{"formula": "an O vacancy near the interface of amorphous La2O3 on amorphous SiO2", "case": "4.9 Å into the amorphous La2O3 from interface 1, at a site bonded to 4 La", "xc": "HSE06", "remark": "one site in one model; includes a wider rearrangement of the stack; not converged with the cell's size; a lower structure may be missing; this method missed its lab check", "effective correlation energy U_eff at charge state +1 [eV]": 0.17}
{"formula": "amorphous indium gallium zinc oxide with an atomic ratio of In:Ga:Zn = 3:2:1", "case": "In atom (bonded to 6 O; 3.54 Å from the defect) at an O vacancy holding one H (charge -1; as H on metal; the missing O was bonded to 1 In, 1 Ga and 2 Zn; nearest metals Ga at 1.8 Å, Zn at 1.8 Å, In at 2.4 Å, Zn at 2.4 Å and Ga at 2.6 Å)", "xc": "r²SCAN", "remark": "such values missed their lab check, which had only other elements; a learned potential made the glass; it may ionize in a larger cell; metals trap two of the electrons, and in HSE06 such forms are almost never as stable as charge +1", "¹¹⁵In nuclear quadrupole coupling constant (C_Q) [MHz]": 111, "EFG asymmetry parameter η": 0.34}
{"formula": "θ-Al₂O₃", "case": "Hf-H pair (Hf_Al–Hᵢ), charge +1, spin 1/2, on the Al site with 6 O at a mean 1.93 Å, about Cs symmetry, nucleus: Al with 6 O at 1.88 to 2.00 Å, 4.75 Å from the atom with the most spin", "xc": "HSE06", "remark": "this charge is never the stable one", "e²qQ/h of ²⁷Al [MHz]": 3.58, "EFG asymmetry parameter η": 0.18, "Voronoi spin population of the atom [electrons]": 0.005, "s-projected spin magnetization within the atom's PAW sphere [electrons]": 0.002, "p-orbital spin population in the atom's PAW sphere [electrons]": 0.002, "N_d↑ − N_d↓ in the atom's PAW sphere [electrons]": 0.001}
{"formula": "wet-chemical oxidation of the Ga-P bond in GaP (Ga(OH)₂(H₂O)-PH₂ cluster) by aqueous H₂O₂ containing H₃O⁺", "case": "3 more explicit waters, c(etchant) = 1 mol/L, etchant preassembled, oxidation in multiple steps", "xc": "ωB97M-V/C-PCM//B3LYP-D4", "remark": "this method missed its lab check; probably too high, as this functional overestimates saddles with a long O-O bond; the metal has fewer neighbors than in many solids, so may react far more easily than its film; the metal may hold too few waters; ωB97M-V's barriers on metals are below measured ones", "base-10 logarithm of the per-bond Eyring rate in s⁻¹ at 25 °C and a pre-associated etchant concentration of 1 mol L⁻¹": -4.3}
{"formula": "a-Ga-Zn-O (cation ratio Ga:Zn = 2:1)", "case": "O atom (bonded to 3 Ga at 1.86 to 1.90 Å), defect-free, melt-quenched sample 4", "xc": "LAK on r2SCAN geometries", "remark": "such values missed their lab check; a learned potential made the glass", "NQCC C_Q for ¹⁷O [MHz]": 5.63}
{"formula": "reaction of H₃O⁺(aq) with the GeO model cluster Ge(OH)-OGeOH that hydrolyzes the Ge–O bond", "case": "3 additional explicit water molecules, 1 M etchant, associative mechanism", "xc": "PBE0-D3(BJ)/SMD//B3LYP-D4", "remark": "this method missed its lab check; the change with temperature is unreliable", "log10 of the pseudo-first-order Eyring rate constant per bond in s⁻¹ at 80 °C and 1 mol/L etchant": 7.6, "log10 of the pseudo-first-order Eyring rate constant per bond in s⁻¹ at 160 °C and 1 mol/L etchant": 6.7}
{"formula": "gas-phase ligand-exchange reaction RuOF₄ + GeH₄ → RuH(O)F₃ + GeH₃F", "xc": "ωB97X-D3(BJ)", "remark": "a species has a lower, rearranged form", "molar reaction entropy Δ_rS at T = 298 K and p = 1 bar [J/(mol K)]": 30.3, "vibrational zero-point term in Δ_rH [kJ mol⁻¹]": 3.4}
{"formula": "bare β-Si3N4(10-10)", "case": "Hf atom (bonded to 4 Cl, and to 2 N of the surface) of intact adsorbed HfCl4, coverage 0.76 per nm²", "xc": "r2SCAN+rVV10", "remark": "partly dissociated, with a bond stretched by over 18%; at best metastable, as a reacted form is lower", "minimum bond distance r_min(Hf–Cl) [Å]": 2.28, "maximum bond distance r_max(Hf–Cl) [Å]": 2.77, "adsorbate–substrate bond distance d(Hf–N) [Å]": 2.33, "perpendicular height above the outermost heavy atom of the adsorbate-free substrate [Å]": 1.9}
{"formula": "monoclinic ZrO₂", "sg": "No. 14", "case": "F-F pair (F_O–F_O), charge +1, spin 1/2, on the O site with 3 Zr at a mean 2.09 Å and the O site with 3 Zr at a mean 2.09 Å, about C1 symmetry, nucleus: Zr with 7 O at 2.07 to 2.27 Å, 3.28 Å from the atom with the most spin", "xc": "HSE06", "Voronoi spin population of the atom [electrons]": 0.113, "s-projected spin magnetization within the atom's PAW sphere [electrons]": 0.007, "p-orbital spin population in the atom's PAW sphere [electrons]": 0.001, "N_d↑ − N_d↓ in the atom's PAW sphere [electrons]": 0.077, "atomic f spin population ρ_f (PAW sphere) [electrons]": 0.001}
{"formula": "second intermediate in the aqueous cleavage of the B-N bond of B(NH2)2-NHB(NH2)2 (a cluster model of boron nitride) by HF", "case": "3 further explicit waters, etchant at 1 mol/L, associative path; at this point: adduct", "xc": "ωB97M-V/SMD//B3LYP-D4", "bond order (Wiberg) of the B–N linkage to the departing fragment": 0.69, "IAO atomic charge at the B centre [e]": 0.87, "q_IAO(leaving N) [e]": -0.73, "Wiberg bond order (WBO) of the new boron–fluorine bond": 0.72}
{"formula": "ordered In₀.₁₂₅Al₀.₈₇₅N", "sg": "No. 8", "case": "Mn on the In site (Mn_In), alloy with an ordered atomic arrangement", "xc": "r2SCAN with HSE06 band edges", "remark": "this method missed its lab check", "upper limit of the stable charge-state range [e]": 2, "q_min (lowest stable charge state) [e]": -1}
{"formula": "2×1 reconstruction of the clean Ge(001) surface", "case": "reaction AsH2C(CH3)3(g) → AsHC(CH3)3* + H* (dissociative adsorption; AsHC(CH3)3 goes to the Ge atom and H to the Sn atom) at neighbouring atoms of two dimers in one row (bare Ge and bare Sn), 2.56 nm² surface cell", "xc": "r2SCAN+rVV10", "remark": "not checked against measurements", "adsorption energy prior to reaction, negative for binding [eV]": -1.26, "energy of the product relative to the separated reactants [eV]": -1.24}
{"formula": "VC", "sg": "Fm-3m", "case": "interstitial B, under 1 bar each of B2H6 and H2, if no compound forms", "xc": "RPBE on rescaled r2SCAN geometries", "remark": "not checked against measurements; run without spin, though r2SCAN would give the crystal moments", "log10 of the equilibrium concentration of dissolved B in atoms per host atom at 100 °C": -15.7, "log10 of the equilibrium concentration of dissolved B in atoms per host atom at 400 °C": -6.5, "log10 of the equilibrium concentration of dissolved B in atoms per host atom at 800 °C": -2.1}
{"formula": "α-cristobalite SiO2(101) with 4.9 single silanols per nm²", "case": "reaction O-H* + Si(NMe2)4 → O-Si(NMe2)3* + HNMe2 (first ligand exchange), 1.63 nm² cell", "xc": "HSE06-D3(BJ)//r2SCAN+rVV10 with a ωB97M-V cluster correction", "remark": "r2SCAN+rVV10 missed its lab check on barriers", "reaction barrier with respect to the adsorbed initial state [eV]": 0.84, "ΔE_TS (vs. separated reactants) [eV]": -0.18, "reverse barrier from the adsorbed products [eV]": 1.51, "maximum rise in energy from any state to a later one on the full reaction and desorption profile [eV]": 0.84}
{"formula": "a-In-Zn-O (cation ratio In:Zn = 1:3)", "case": "O atom (bonded to 1 In and 4 Zn; to 4 Zn without the defect; 2.58 Å from the defect) at interstitial H (charge -1; as H on metal; nearest metals Zn at 1.5 Å, Zn at 1.8 Å, Zn at 2.1 Å, Zn at 2.7 Å and Zn at 3.1 Å)", "xc": "r²SCAN", "remark": "such values missed their lab check; a learned potential made the glass; usually not the lowest form at this charge", "NQCC C_Q for ¹⁷O [MHz]": 2.63, "EFG asymmetry parameter η": 0.51}
{"formula": "HfZrO4", "sg": "Pc", "case": "La on Hf's site next to W on Hf's site, polar orthorhombic phase, Hf and Zr in alternate (001) planes, charge -2, spin 3/2, about C1 symmetry, nucleus: Zr with 7 O at 2.05 to 2.31 Å, 3.46 Å from the atom with the most spin", "xc": "r2SCAN on HSE06 geometries", "remark": "hardly checked against measurements for such a metal; the isotropic part is numerically unsure by about 3 MHz; the isotropic part lacks core polarization; in a test radical the isotropic part was over 25% off the all-electron value", "⁹¹Zr isotropic hyperfine coupling constant [MHz]": -5.00}
{"formula": "amorphous InGaZnO4", "case": "Zn atom (bonded to 3 O; 3.16 Å from the defect) at an O vacancy with one H 3.5 Å away (charge -1; as H on metal; the missing O was bonded to 3 In and 1 Zn; the metals nearest to the vacant site are Zn at 1.5 Å, Zn at 1.7 Å, Zn at 1.8 Å, Zn at 2.4 Å and Zn at 3.2 Å)", "xc": "HSE06 on r2SCAN geometries", "remark": "such values missed their lab check; a learned potential made the glass; metals trap two of the electrons, and in HSE06 such forms are almost never as stable as charge +1; includes a lasting rearrangement of the glass", "C_Q(⁶⁷Zn) [MHz]": 51.1}
{"formula": "wurtzite AlN", "sg": "No. 186", "case": "B-Be pair (B_Al–Be_Al), ground-state configuration in each charge state", "xc": "DD-r2SCAN", "remark": "not checked against measurements", "(−/0) defect level above the top of the valence band [eV]": 2.03, "dε(0/-1)/dP, referenced to the VBM [meV/GPa]": -15, "pressure coefficient of E_C − ε(0/-1) [meV/GPa]": 59}
{"formula": "short-circuited W(110)/HfO₂(001)/W(110) capacitor with a polar Pca2_1 film", "case": "8 cation planes thick, bcc W strained to fit the film, abrupt single-domain model, polarization counted from cubic fluorite, with 1/2 N added for each outermost cation at its top interface, polarized away from the top interface", "xc": "HSE06 band edges on the r2SCAN+rVV10 line-up", "remark": "this method missed its lab check", "n-type SBH (polarization away from the interface) [eV]": 2.39, "E_C − E_F at the interface that the polarisation points towards [eV]": 2.79, "φ_Bp at the interface where P points from the electrode into the film [eV]": 3.76, "depth of the valence-band maximum below the electrode Fermi level (P toward the interface) [eV]": 3.37}
{"formula": "dissociation of adsorbed Al(N(CH₃)₂)2I into adsorbed Al(N(CH₃)₂)2 and adsorbed I on Al/Cu-terminated η2-CuAl(001), indexed with b < c < a", "xc": "harmonic transition-state theory on optB88-vdW//rev-vdW-DF2", "remark": "the same calculation in rev-vdW-DF2 missed its lab check on barriers", "log10 of the forward rate coefficient in s⁻¹ at 200 °C": 5.7, "log10 of the forward rate coefficient in s⁻¹ at 300 °C": 7.0, "log10 of the forward rate coefficient in s⁻¹ at 400 °C": 7.9, "log10 of the reverse rate constant in s⁻¹ at 300 °C, per site at unit coverages": 6.6, "log10 of the fraction of gas-phase collisions with the surface that lead to reaction at 300 °C": 0.0}
{"formula": "amorphous indium gallium zinc oxide with an atomic ratio of In:Ga:Zn = 4:1:1", "case": "O atom (bonded to 2 In and 1 Ga; 2.45 Å from the defect) at interstitial H (charge -1; as H on metal; nearest metals Ga at 1.6 Å, Zn at 1.8 Å, In at 2.5 Å, Zn at 2.7 Å and Ga at 3.1 Å)", "xc": "HSE06 on r2SCAN geometries", "remark": "such values missed their lab check; a learned potential made the glass; usually not the lowest form at this charge; includes a lasting rearrangement of the glass", "NQCC C_Q for ¹⁷O [MHz]": 5.31}
{"formula": "a free-standing (-111) film of 6 cation layers cut from monoclinic (P21/c) ZrO2", "case": "bare, doped with 1 Ba for Zr and 1 O vacancy per 44 Å² cell, dopants in the second cation layer", "xc": "PBEsol on r2SCAN+rVV10 geometries", "remark": "not checked against measurements", "energy of solution per Ba ion, rock-salt BaO taken up, monoclinic ZrO₂ given off [eV per Ba]": 1.299, "vacuum-level offset of the doped film minus that of the undoped film (dopant-side face relative to the opposite face) [eV]": -0.37}
{"formula": "[VF(OH)₃(H₂O)₂]- in aqueous media", "case": "oct., spin mult. 3", "xc": "ωB97M-V/SMD//B3LYP-D4 with 12 explicit outer waters", "net IAO charge on the outer-sphere waters [e]": -0.28}
{"formula": "clean Ir(111)", "case": "band of the antisymmetric deformation of CH3 bonded to N (mixed with the umbrella of CH3 bonded to N; the higher in wavenumber of 2 such; 16 modes per cell) at the reacting site after the step Ti(NMe2)4 → Ti(NMe2)3* + NMe2*, cell area 1.0 nm²", "xc": "r2SCAN+rVV10", "remark": "such values missed their lab check in r2SCAN+rVV10; the product may have lower forms", "harmonic wave number of the lowest-energy mode in the band [1/cm]": 1406, "harmonic frequency ω of the band's highest-frequency mode [1/cm]": 1495}
{"formula": "a-In-Ga-O (cation ratio In:Ga = 1:5)", "case": "Ga atom (bonded to 5 O at 1.86 to 2.14 Å), defect-free, melt-quenched sample 6", "xc": "LAK on r2SCAN geometries", "remark": "such values missed their lab check; a learned potential made the glass", "NQCC C_Q for Ga-71 [MHz]": -16.2}
{"formula": "dissociation of adsorbed SiHF₃ into adsorbed SiHF₂ and F on the Si/Ti-terminated Ti₅Si₃(0001) surface", "xc": "rev-vdW-DF2", "remark": "not checked against measurements; the program warned about an electronic state", "energy change of the surface reaction, each species adsorbed on its own [eV]": -1.14}
{"formula": "W₂C", "sg": "No. 162", "case": "diffusion of interstitial O, fast-diffusion direction, parallel to the (001) plane", "xc": "PBEsol + harmonic transition-state theory on rescaled r2SCAN geometries and vibrations", "remark": "not checked against measurements; most of the impurity would be trapped at vacancies, so a measured diffusivity would be lower", "common logarithm of the diffusion constant in m² s⁻¹ at 100 °C": -17.5, "common logarithm of the diffusion constant in m² s⁻¹ at 400 °C": -12.7, "common logarithm of the diffusion constant in m² s⁻¹ at 800 °C": -10.5, "diffusion E_a (local Arrhenius slope, 400 °C) [eV]": 0.80, "common logarithm of the diffusion frequency factor D₀ in m²/s at 400 °C": -6.7}
{"formula": "bilayer of MoSiGeN4 (N-Si-N-Mo-N-Ge-N from the bottom) in AbBcBbA CaAbAaC stacking", "case": "site letters run upward through the stack, cations lowercase and anions uppercase", "xc": "r2SCAN+rVV10", "distance from the top atomic plane of the lower layer to the bottom atomic plane of the upper layer [Å]": 2.916, "wavenumber of the rigid-layer shear mode [1/cm]": 18.5, "interlayer breathing mode of rigid layers [1/cm]": 30.6}
{"formula": "bare cubic TaN(100), distorted", "case": "reaction MoO2Cl2 → MoO2Cl* + Cl* (dissociative adsorption), 1.54 nm² surface cell", "xc": "r2SCAN+rVV10", "remark": "its electronic state is in doubt; other bonds change too; the ideal slab's distortion is peculiar to this cell; the saddle may be that of another motion", "Bader partial charge of the reacting tantalum atom at the transition state [e]": 1.80, "Bader partial charge of the reacting molybdenum atom at the transition state [e]": 1.36, "Bader partial charge of the reacting chlorine atom at the transition state [e]": -0.69}
{"formula": "Si₃H₈_ad → SiH₃SiH₂_ad + SiH₃_ad on Ni-precovered NiSi₂(111) (Si-term., 15.6 Ni_ad/nm²)", "case": "surface cell area 1.15 nm²", "xc": "r2SCAN+rVV10//rev-vdW-DF2", "remark": "the same calculation in rev-vdW-DF2 missed its lab check on clean surfaces' barriers; the barrier may be far too high, as the path may not begin at the reactant's lowest pose; the saddle is mainly another motion than the bond's breaking; it binds differently on the clean surface", "ΔE_TS relative to the clean surface (gas-phase reference for both) [eV]": -3.53}
{"formula": "amorphous indium gallium zinc oxide with an atomic ratio of In:Ga:Zn = 2:1:2", "case": "O atom (bonded to 1 In, 1 Ga and 1 Zn; 3.72 Å from the defect) at an O vacancy holding two H (charge +2; as one H on metal and a hydroxyl; the missing O was bonded to 2 In and 1 Zn; nearest metals In at 1.8 Å, Zn at 2.5 Å, Zn at 2.7 Å, In at 2.8 Å and Zn at 3.2 Å)", "xc": "r²SCAN", "remark": "such values missed their lab check; a learned potential made the glass; the structure isn't a minimum in HSE06; includes a lasting rearrangement of the glass", "NQCC C_Q for ¹⁷O [MHz]": 5.66, "EFG asymmetry parameter η": 0.48}
{"formula": "SiH(CH₃)₃ on Ru(0001) with 1.3 hfac nm⁻² preadsorbed", "case": "1.59 nm² cell, hfac: hexafluoroacetylacetonate", "xc": "optB88-vdW//rev-vdW-DF2", "remark": "the same calculation in rev-vdW-DF2 missed its lab check on clean surfaces; an adsorbed state may be short-lived; it may split as it lands", "E_ad (negative = bound) [eV]": -1.40}